{"formula": "perovskite potassium magnesium fluoride", "sg": "Pm-3m, no. 221", "xc": "DFT-PBEsol", "lowest optical phonon frequency at Γ (imaginary shown as negative) [1/cm]": 143.2}
{"formula": "tetragonal HfZrC2", "sg": "I4_1/amd, no. 141", "xc": "DFT-r2SCAN", "mean atomic volume [Å³ per atom]": 12.8}
{"formula": "Ti2RuAl", "sg": "P4/mmm", "xc": "SevenNet-l3i5 (machine-learned potential)", "remark": "without LO-TO splitting", "maximum zone-center phonon frequency (no LO-TO splitting) [1/cm]": 348}
{"formula": "YGa2", "sg": "P6/mmm", "xc": "DFT-PBEsol", "lowest optical phonon frequency at Γ (imaginary shown as negative) [1/cm]": 35.12}